DFT results

vdW-DF2 predicts that AuCu3Sn4 (P-3m1) has a near-Fermi-level density of states (DOS, window half-width ≈ 0.4 eV) of 0.356 states/eV per atom. r²SCAN gives the (001) surface of CaLa2Zn (Immm) (12.3 Å film) a near-Fermi-level density of states (DOS, window half-width ≈ 0.2 eV) of 1.282 states/eV per atom. HSE12 predicts that monoclinic ordered In$_{0.25}$Al$_{0.75}$Sb(010) surface (Cm, No. 8) (11.1 Å film) has an IP of 5.28 eV. GAM predicts that tetragonal Pt$_{5}$Pd(110) surface (P4/mmm, No. 123) (5.9 Å film) has a work function of 5.33 eV. HSE predicts that the (100) surface of Mg3PdCu (Cmcm) (6.7 Å film) (remark: doubtful) has a near-Fermi-level density of states (DOS, window half-width ≈ 0.2 eV) of 0.307 states/eV per atom. HSE predicts that tetragonal IrPtNi$_{2}$Al$_{4}$(100) surface (I4mm, No. 107) (4.1 Å film) has a work function of 4.91 eV. r²SCAN predicts that a neutral Sb vacancy (4-fold site) in Ca2Pd4ZnSb3 (P-4m2) (30-atom cell) has an average outward displacement of the defect's nearest neighbors of -0.744 Å and a largest displacement magnitude among host-lattice atoms of 0.747 Å. PET-OMAD-S (machine-learned potential) predicts that the (110) surface of V4Pt5Au (P4/mmm) (5.7 Å film) has a specific surface energy of 2.57 J m-2.